Computed values

Ca3Ag3Zn8 (space group Immm), neutral zinc vacancy | r2SCAN+rVV10 | change in total supercell magnetisation on introducing a vacancy: 0.00 μ_B
SbAsSe3 (space group P21/c), neutral Se vacancy | r²SCAN | change in total supercell magnetisation on introducing a vacancy: 0.00 μ_B
BaCu2Se2 (space group Pnma), neutral copper vacancy | r²SCAN | change in total supercell magnetisation on introducing a vacancy: 0.00 μ_B
Mn2TaSe6 (space group C2/m), neutral tantalum vacancy | r²SCAN | change in total supercell magnetisation on introducing a vacancy: -2.08 μ_B
ScAg2Sn (space group P4/mmm), neutral tin vacancy | r²SCAN | change in total supercell magnetisation on introducing a vacancy: 0.00 μ_B
Lu6Ge4O17 (space group P2/c), neutral Lu vacancy | r²SCAN | change in total supercell magnetisation on introducing a vacancy: 1 μ_B
Li4OCl2 (space group I4/mmm), neutral lithium vacancy | r²SCAN | change in total supercell magnetisation on introducing a vacancy: 1 μ_B
Ca3Bi2Te6 (space group R-3m), neutral bismuth vacancy | r2SCAN+rVV10 (remark: unsure) | change in total supercell magnetisation on introducing a vacancy: 0.00 μ_B
Sc2GeTe4 (space group R-3m), neutral tellurium vacancy | r²SCAN | change in total supercell magnetisation on introducing a vacancy: 0.00 μ_B
Sr2CrReO6 (space group Fm-3m), neutral O vacancy | r²SCAN | change in total supercell magnetisation on introducing a vacancy: 0.00 μ_B
ScTi2N3 (space group C2/m), neutral nitrogen vacancy | r²SCAN | change in total supercell magnetisation on introducing a vacancy: 0.00 μ_B
LaPtTlH2 (space group P63/mmc), neutral lanthanum vacancy | r²SCAN | change in total supercell magnetisation on introducing a vacancy: 0.00 μ_B